Simulation summary

r2SCAN predicts that a (001)-oriented Ca7LaW7SbO32 surface (#81) has a surface energy of 0.65 J/m². r2SCAN predicts that a (01-12)-oriented Ta4CN3 surface (#160) has a surface energy of 2.42 J/m². r2SCAN gives the (231) surface of Pt4Al (I4/m) a surface energy of 1.64 J/m². r2SCAN gives a (112)-oriented dinickel boride surface (#140) (spin-paired calculation) a surface energy of 2.51 J/m². r2SCAN predicts that the (001) surface of LaV2CP2 (P4/mmm) has a surface energy of 1.08 J/m². r2SCAN predicts that a (100)-oriented Zr2O surface (#141) has a surface energy of 1.52 J/m². r2SCAN predicts that a (100)-oriented Fe13Co3 surface (#123) has a surface energy of 2.65 J/m². r2SCAN+rVV10 gives the (010) surface of LiMgTeBr (Pca21) a surface energy of 0.21 J/m². r2SCAN+rVV10 gives the (100) surface of Rh5Bi8 (P-1) a surface energy of 0.69 J/m². r2SCAN predicts that a (11-20)-oriented Th3Pt4 surface (#148) has a surface energy of 1.26 J/m². r2SCAN predicts that a (311)-oriented Zr6AlGe surface (#225) has a surface energy of 1.81 J/m². r2SCAN gives the (101) surface of Fe2O3 (Pbcn) a surface energy of 0.90 J/m². Measurements on Fe2O3 (R-3c) find a mean surface energy of 1.35 J/m² (300 K). r2SCAN gives a (001)-oriented HfSnO4 surface (#51) a surface energy of 1.32 J/m². r2SCAN+rVV10 predicts that a (201)-oriented Ho3Er3Ta4B20 surface (#65) has a surface energy of 2.84 J/m². r2SCAN+rVV10 gives the (102) surface of HgBeTe2 (I-42d) a surface energy of 0.39 J/m². r2SCAN gives the (112) surface of Ca2InTaO6 (P21/c) a surface energy of 1.38 J/m². r2SCAN+rVV10 predicts that a (010)-oriented Pb2InTe2I surface (#63) has a surface energy of 0.22 J/m². r2SCAN predicts that a (10-10)-oriented Zr3GeC2 surface (#194) has a surface energy of 1.85 J/m². r2SCAN predicts that a (103)-oriented Zn4PSeSCl surface (#82) has a surface energy of 0.53 J/m². r2SCAN+rVV10 predicts that the (001) surface of AgAuSc2O4 (P2/m) has a surface energy of 1.04 J/m². r2SCAN predicts that a (01-15)-oriented Sc3Ni7B2 surface (#166) (spin-paired calculation) has a surface energy of 2.08 J/m². r2SCAN gives the (0001) surface of ZrCuSn (P63/mmc) a surface energy of 1.52 J/m². r2SCAN gives a (02-21)-oriented Ti2Fe3Zn surface (#164) a surface energy of 2.14 J/m². r2SCAN+rVV10 predicts that the (011) surface of CaTbAlTe4 (Pnma) has a surface energy of 0.58 J/m². r2SCAN gives a (110)-oriented Al3F11 surface (#12) a surface energy of 0.84 J/m². vdW-DF3-opt2 predicts that a (21-31)-oriented AlTi2S6 surface (#162) has a surface energy of 0.45 J/m². r2SCAN predicts that a (101)-oriented ScSF surface (#131) has a surface energy of 0.73 J/m². r2SCAN+rVV10 predicts that a (01-18)-oriented HgCdSeS surface (#160) has a surface energy of 0.41 J/m². r2SCAN+rVV10 predicts that a (001)-oriented DySCl surface (#59) has a surface energy of 0.13 J/m². r2SCAN predicts that the (110) surface of BaAu4In4 (P42/nmc) has a surface energy of 0.60 J/m². r2SCAN gives a (001)-oriented CaNd3Ru4O12 surface (#6) a surface energy of 1.46 J/m². r2SCAN predicts that a (510)-oriented Bi8Ge3O18 surface (#1) has a surface energy of 0.61 J/m².